First-principles data

the reaction MoCl5(g) + 5/2 CH3CH(CH3)OH(g) → Mo(s) + 5/2 CH3C(CH3)O(g) + 5 HCl(g) / CCSD(T) with measured sublimation enthalpies / heat of reaction at 298 K (ΔH) 0.54 eV
corundum (Al2O3), Ba at the Al position / DD-RSH-CAM (remark: a lower state may be missing; the host's gap may be too wide; this method missed its lab check) / (2+/+) CTL above the VBM 2.05 eV / (2+/+) CTL below the CBM 7.93 eV / (+/0) CTL above the VBM 2.55 eV / (+/0) CTL below the CBM 7.43 eV / (0/-) CTL above the VBM 2.91 eV / (0/-) CTL below the CBM 7.07 eV
bare Si(001)-2×1, band of the wag of SiH2 bonded to C and Si (mixed with the C-Si stretch of SiH2 bonded to C and Si; one mode per cell) at the reacting site after the step Si2H6(g) → Si2H5* + H* (at the two atoms of one dimer (bare Si and bare C)), 2.4 nm² cell / rev-vdW-DF2 (remark: the product may have lower forms) / harmonic normal-mode frequency 718 cm⁻¹
gaseous ZrCpCl3 / PBE0-D3(BJ) / μ 4.11 D / HOMO energy -7.99 eV / calculated HOMO-LUMO gap (E_LUMO − E_HOMO) 5.93 eV / E_ZPE 232.5 kJ mol⁻¹ / S°(298 K) 442 J/(mol K)
reaction in water of the NH2O⁻ anion with the silicon nitride model compound Si(NHSiH3)2F-NHSiH3 to break the Si–N bond, 3 further explicit waters, etchant at 1 mol/L, associative path / PBE0-D3(BJ)/SMD//B3LYP-D4 (remark: this method missed its lab check; the change with temperature is unreliable; ωB97M-V's Si-N barriers are far below those from measured etch rates) / log10 of the pseudo-first-order Eyring rate constant per bond in s⁻¹ at 80 °C and 1 mol/L etchant 4.5
wurtzite GaN alloyed with In at 33.3% of the cation sites, (0001) film at 0% biaxial strain, one quasi-random Ga32In16N48 cell, single domain / r2SCAN+rVV10 (remark: not checked against measurements) / stiffness matrix element C11 303 GPa / stiffness matrix element C12 128 GPa / stiffness matrix element C13 100 GPa / stiffness matrix element C33 328 GPa / stiffness matrix element C44 76 GPa
the reaction Al(N(CH3)2)(acac)* → Al(N(CH3)2)* + acac* on Al/Co-terminated CoAl(110), acac: acetylacetonate / rev-vdW-DF2 (remark: DFT didn't follow the whole path) / aluminum-oxygen distance in the activated complex (bond being broken) 2.37 Å / absolute value of the transition-state imaginary frequency, frozen slab 22 cm⁻¹ / net Bader charge on the adsorbate in the activated complex -1.05 e / ΔZPE‡ (forward) -0.10 eV
sublimation 1/2 Zn2(C11H17)2(s) → ZnC11H17(g) (C11H17 has SMILES CCc1c(C)c(C)[c-](C)c1C), molecular crystal, space group P-1, 2 formula units per primitive cell / r2SCAN-D4//rev-vdW-DF2 (remark: the same calculation in rev-vdW-DF2 missed its lab check on differences between like compounds) / electronic energy change on sublimation (no vibrational terms) 228.3 kJ mol⁻¹ / molar enthalpy of sublimation at T = 298 K, taken as the electronic sublimation energy minus 2RT 223.3 kJ mol⁻¹
monoclinic HfO2 (P21/c, monoclinic), Pd at the Hf position, net spin 1 μB at charge -3 and 0 μB at charge -4 / HISS (remark: it has rearranged away from the named sites; a lower electronic state was found; one vibration describes it poorly; the host also self-traps holes; such values missed their lab check) / luminescence band width at 0 K for capture of a hole by the defect with charge -4 0.41 eV
c-In2O3, Y at the In position, charge +1, spin 1/2, on the In site with 6 O at a mean 2.19 Å, about C2 symmetry, nucleus: O with 4 In at 2.11 to 2.25 Å, 2.9 Å from the atom with the most spin, mean of 2 alike / DD-PBE0 on HSE06 geometries / ¹⁷O Fermi contact term 0.05 MHz / A_dip(¹⁷O) (A∥ = A_iso + 2A_dip) -4.97 MHz / quadrupolar coupling constant χ of oxygen-17 -1.91 MHz / site spin magnetisation (Voronoi-cell integration) 0.026 electrons
4H-SiC, Te at the C position, 4H polytype, quasi-cubic (k) C site, neutral, averaged over directions / r2SCAN + T-matrix and Boltzmann transport (remark: this method missed its lab check) / phonon thermal conductivity at 300 K and a defect density of 1 × 10¹⁷ cm⁻³ 422 W/mK / phonon heat conductivity for 1 × 10¹⁸ defects per cubic centimetre at 300 K 386 W/mK / κph (T = 300 K, n_def = 1 × 10¹⁹ cm⁻³) 290 W/mK / phononic thermal conductivity at 300 K with 1 × 10²⁰ defects per cubic centimeter 136 W/mK
vapor-phase HI addition to MoO2Br2 producing MoO(OH)Br2I / r2SCAN-D4//ωB97X-D3(BJ) (remark: not checked against measurements; part of the path wasn't followed, so the barrier may be higher) / activation enthalpy at 298 K relative to the separated reactants on the singlet surface 45.9 kJ mol⁻¹